Calculated properties

ScZrS3 (#188) was studied in SevenNet-0 (machine-learned potential), where its bulk modulus B equals 34 GPa. Within r²SCAN, the (11-20) facet of CdInSbS (#160) (11.0 Å thick) is found to have a surface energy of 0.32 J/m^2. Within r²SCAN, a neutral Cl interstitial (Cl_{i}) in K2PtCl6-type Rb2ZrCl6 (36 atoms per supercell, pure elements as reference) is found to have a formation energy of 1.20 eV. Within r²SCAN+SOC, the (100) facet of CaMg5Ga2 (#71) (10.1 Å thick) (remark: doubtful) is found to have an electronic DOS in a window of about ±0.2 eV centered on the Fermi energy of 0.379 states/eV per atom. Within WC, a neutral Rb interstitial (Rb_{i}) in RbLaSiC4N8 (#82) (30 atoms per supercell, pure elements as reference) (remark: doubtful: it includes the strain energy of another functional's geometry) is found to have a formation energy of 1.03 eV. Within r²SCAN+D3(BJ), a neutral vacant Cd site (VCd) (next to 4 S) in Cd5S4Se (#82) (30 atoms per supercell, pure elements as reference) is found to have a formation energy of 4.61 eV. Within HSE, the (001) surface of Sr3Pd2As3 (Cmcm) (7.9 Å film) is found to have an electronic DOS in a window of about ±0.2 eV centered on the Fermi energy of 0.418 states/eV per atom. The (001) facet of NaFeGe2O6 (#15) (5.3 Å thick) was studied in r²SCAN+rVV10 (remark: not the ground state), where its calculated energy gap equals 1.08 eV. Within HISS, a (010)-oriented slab of Zr2O (film thickness ~8 Å) (remark: doubtful: this k-mesh is coarse for a metal) is found to have a vacuum work function of 3.79 eV. Within LDA, VW2GeSi5 (#107) (remark: doubtful: it includes the strain energy of another functional's geometry) is found to have an enthalpy of formation of -0.40 eV/atom. Zr3MoSi2 (#26) was studied in GGA-PBEsol, where its electronic DOS in a window of about ±0.4 eV centered on the Fermi energy equals 0.701 states/eV per atom. Within GGA-PBEsol, substitutional C on the N site (CN) in La6In2N (#225) (1 in every 4 substituted) is found to have an electronic DOS in a window of about ±0.4 eV centered on the Fermi energy of 1.031 states/eV per atom. Within r²SCAN, neutral antisite La on the Ir sublattice (LaIr) in SrLaIr (#156) (27-atom supercell) is found to have an electronic DOS in a window of about ±0.4 eV centered on the Fermi energy of 0.694 states/eV per atom. Within SevenNet-0 (machine-learned potential), YFe2GeP (#107) is found to have a stiffness matrix element C44 of 40.82 GPa, a Poisson's ratio (Hill) of 0.333, a v_L (polycrystal) of 5.108 km/s, a transverse sound velocity v_t of the polycrystalline aggregate of 2.556 km/s and a Debye temperature from elastic constants of 345.4 K. Ta2RuRhGaAl (#38) was studied in SevenNet-l3i5 (machine-learned potential), where its mean atomic volume equals 15.5 A^3/atom. Within r²SCAN, BaRu2Ge2 (#70) is found to have a unit-cell edge length a of 6.482 angstrom, a unit cell dimension b of 10.57 angstrom, a length of lattice vector c of 12.61 angstrom, a ρ of 7.453 g cm⁻³, an average nearest-neighbor distance of 2.605 angstrom and a minimum atomic pair distance r_min of 2.400 angstrom. The (100) facet of Cd4MnS4Se (#82) (9.2 Å thick) was studied in r²SCAN, where its largest local spin magnetic moment μ_spin equals 4.282 Bohr magnetons. The (10-10) surface of Rb2LiCrI6 (P-3m1) (13.6 Å film) was studied in GGA-PBEsol, where its valence band maximum below the vacuum level equals 5.19 eV. Within r²SCAN, Fe substituting for Nb in Ca2Nb2O7 (Fd-3m) (1 in 8) is found to have a total spin magnetic moment of the cell of 3 Bohr magnetons and a largest local spin magnetic moment μ_spin of 2.412 Bohr magnetons. The (110) surface of Ta2NbAsP2 (Amm2) (9.5 Å film) was studied in GGA-PBEsol, where its surface energy equals 2.98 J/m^2. Within HSE, W2NCl8 (#2) is found to have an electronic DOS in a window of about ±0.4 eV centered on the Fermi energy of 0.257 states/eV per atom. Within GGA-PBEsol, Li substituting for Cu in UCuAs2 (P4/nmm) (1 in 8) is found to have a unit-cell edge length a of 3.893 angstrom, a length of lattice vector c of 9.428 angstrom, a mean dopant–neighbour distance over the 8 closest atoms of 2.628 angstrom and a volume change per atom of 0.392 %. Within GGA-PBEsol, Pd4AuIn (#12) is found to have a lowest optical phonon frequency at Γ (imaginary shown as negative) of 98.93 cm⁻¹. Within rSCAN, neutral antisite Mg on the Sr sublattice (MgSr) (site 1 of 2) in Sr3Mg3Ga8 (#12) (28-atom supercell) is found to have an electronic DOS in a window of about ±0.4 eV centered on the Fermi energy of 0.301 states/eV per atom.